DFT results

Within HSE, a (112̄0)-oriented PtCoGe surface (#156) (6.1 Å film) (remark: doubtful) is found to have a work function of 4.79 eV.
Sc2Pd3PtZn3 (Cm) was studied in r²SCAN, where its reflectance at 589 nm equals 57.53 %, its refractive index at 589 nm equals 2.345, its extinction coefficient at 589 nm equals 3.301, its refractive index at 193 nm equals 1.485 and its extinction coefficient at 193 nm equals 2.123.
Within r2SCAN+D3(BJ)-ATM, BaCuAsS₄ (#82) is found to have a static dielectric constant of 10.7.
Hg at the Ga position in Fe₂CoGaC (#10) (1 in 6) was studied in GGA-PBEsol, where its density of states within about 0.4 eV of the Fermi level equals 0.951 states/eV per atom, its spin polarisation near the Fermi level equals -34.87 %, its net spin moment of the cell equals 13.48 μB and its largest spin moment on one atom equals 1.170 μB.
A neutral Ga monovacancy (site 2 of 7) in InGa₇TeSe₇ (#156) (48-atom cell) was studied in rVV10 (remark: doubtful: the moment doesn't fit the electron count, so bands are partly filled on this k-mesh), where its net spin moment of the cell equals 0.778 μB and its largest spin moment on one atom equals 0.118 μB.
Within PBEsol+D3(BJ), a (101̄1)-oriented MgBe₂P₂ surface (#164) (14.0 Å film) is found to have an ionization energy of 4.20 eV.
YPd3Au4 (I4/mmm) was studied in GGA-PBEsol, where its lowest optical phonon at the zone centre (negative if imaginary) equals 63.26 cm⁻¹.
IrAu₈ (#139) was studied in r²SCAN, where its formation energy equals 0.16 eV per atom.
SnGe₅ (#20) was studied in DFT-LDA, where its density of states within about 0.4 eV of the Fermi level equals 0.044 states/eV per atom.
A neutral Zn monovacancy (site 2 of 7) in HgZn₇SeTe₇ (#6) (32-atom cell) was studied in HSE, where its calculated widest gap near the Fermi level equals 1.497 eV and its calculated gap between filled and empty levels equals 0.000 eV.
a (100)-oriented FePt₂Ni surface (#119) (5.6 Å film) was studied in DFT-LDA (remark: doubtful: it includes the strain energy of another functional's geometry), where its surface energy equals 2.56 J/m².
Within HSE, a (110)-oriented SrLaAgIn surface (#216) (5.5 Å film) is found to have a calculated band gap of 0.00 eV.
A neutral H interstitial defect in Mg₂Hf₂Ti (#139) (25-atom cell) was studied in GAM, where its density of states within about 0.4 eV of the Fermi level equals 0.745 states/eV per atom.
Sr₂MgIn₂ (#127) was studied in HISS, where its density of states within about 0.2 eV of the Fermi level equals 0.550 states/eV per atom.
Within HSE, Cl substituting for O (4-fold site) in RbScSe2O6 (P63mc) (1 in 24) is found to have a substitution energy of 1.75 eV.
Within r²SCAN, a neutral O monovacancy (6-fold site) in LaCuO₃ (#74) (40-atom cell) is found to have a density of states within about 0.4 eV of the Fermi level of 0.264 states/eV per atom.
a (110)-oriented RbIO₃ surface (#31) (10.9 Å film) was studied in r²SCAN, where its surface energy equals 0.28 J/m².
Hf₂ScRh₂In₃ (#40) was studied in OFR2 (remark: doubtful: it includes the strain energy of another functional's geometry), where its energy of mixing from Hf3Rh2In3 and Sc3Rh2In3 in the P-62m structure equals -2.954 meV/atom.
Mg₂Al₂S₃Te₂ (#164) was studied in rVV10 (remark: without LO-TO splitting), where its highest zone-center phonon equals 538 cm⁻¹.
Mn at the Fe position in WFe₄Zn (#216) (1 in 16) was studied in GGA-PBEsol, where its substitution energy equals -0.03 eV.
Cu2ZnGeTe4 (I-4) was studied in WC (remark: doubtful: it includes the strain energy of another functional's geometry), where its formation energy equals -0.03 eV per atom.
A neutral Pt-on-Al antisite (8-fold site) in RuPtNi₂Al₂ (#99) (24-atom cell, from the pure elements) was studied in AM05 (remark: doubtful: it includes the strain energy of another functional's geometry), where its formation energy equals 0.87 eV.
Within r²SCAN, a (110)-oriented MnAgZn surface (#129) (3.9 Å film) is found to have a mean distance to the nearest neighbour of 2.461 Å, a distance between the film's outermost nuclei of 2.103 Å and a shortest distance between two atoms of 2.028 Å.
Within r²SCAN, Se substituting for N (next to 3 Mg and 2 Ta) in Mg2TaN3 (C2/c) (1 in 24) is found to have a lattice constant a of 9.624 Å, a lattice constant b of 6.214 Å, a lattice constant c of 5.741 Å, a mean distance from the doped site to its 5 nearest neighbours of 2.444 Å and a change in volume per atom of 3.234 %.